Calculated properties

ordered Ta₀.₆Nb₀.₄C (space group No. 71), (010) facet, 4.4 Å thin film / PET-OMat-S (machine-learned potential) / γ_surf: 1.41 J m⁻²
ordered Sc₀.₅In₀.₅N (space group No. 166), (112̄0) facet, 6.6 Å thin film / HSEsol / calculated E_gap: 1.25 eV
VSe₂ (space group No. 164), sheet, 1L / r2SCAN+D3(BJ) / ⟨d_NN⟩: 2.472 Å / thickness t measured between outermost atomic centres: 3.116 Å / a-axis lattice constant: 3.323 Å
TaAsBr (space group R3m) / PET-OMat-S (machine-learned potential) (remark: doubtful: it includes the strain energy of another functional's geometry) / ΔH_f: -0.38 eV atom⁻¹
Pd₂Ni₃ (space group No. 71), (001) facet, 20.3 Å thin film / GGA-PBE / DOS near E_F (about ±0.2 eV): 1.715 states/eV per atom / spin polarization P close to the Fermi level: -80.55 % / highest spin magnetic moment among all atomic sites: 0.852 Bohr magnetons
ordered In₀.₅Ga₀.₅Se₀.₅Te₀.₅ (space group No. 160), sheet, 1L / HSE06@PBE / calculated minimum vertical band gap: 1.030 eV
CuPt-ordered Ga2AsSb (space group R3m), (11-20) surface, 6.3 Å film / DFT-LDA / vacuum work function: 4.99 eV
Ta (space group Im-3m), (110) surface, 18.6 Å film / r²SCAN (remark: doubtful: it includes the strain energy of another functional's geometry) / γ_surf: 2.52 J m⁻² [experiment: Ta (bcc, Im-3m): mean surface energy 2.8 J/m²]
Zr2TiSnS5Se3, sheet / SevenNet-0 (machine-learned potential) / mixing energy relative to isostructural Zr₂Sn₂S₅Se₃ and Zr₂Ti₂S₅Se₃ sheets: -2.166 meV/atom
hexagonal Na3Sb (space group P63/mmc), (0001) surface, 4.8 Å film / HSE06@PBE / calculated E_gap: 1.10 eV [experiment: bulk Na3Sb (α, P63/mmc): band gap 1.1 eV]
MnFePtNi5 (space group P4/mmm), Li substituting for Ni (next to 4 Mn and 8 Ni), 20% Li / GGA-PBEsol / DOS near E_F (about ±0.4 eV): 0.772 states/eV per atom / spin polarization P close to the Fermi level: -22.93 % / total spin moment per cell: 8.912 Bohr magnetons / highest spin magnetic moment among all atomic sites: 3.362 Bohr magnetons
ThSi₂ (space group No. 141), (110) facet, 5.8 Å thin film / r²SCAN / γ_surf: 0.99 J m⁻²
PbCdSSe (space group P63mc), (10-10) surface, 7.1 Å film / r²SCAN / γ_surf: 0.17 J m⁻²
SrPdCdGa₂ (space group No. 129) / PBE+rVV10L (remark: doubtful) / DOS near E_F (about ±0.2 eV): 0.494 states/eV per atom
ordered WS₁.₅Te₀.₅ (space group No. 26) / CHGNet 0.3.0+D3(BJ) (machine-learned potential) / volume per atom: 18.9 Å³/atom
ordered Si₀.₅Ge₀.₃₇₅Sn₀.₁₂₅ (space group No. 156), neutral V_Si defect (next to 3 Ge and 1 Si), 32-site supercell / LAK / DOS near E_F (about ±0.4 eV): 0.136 states/eV per atom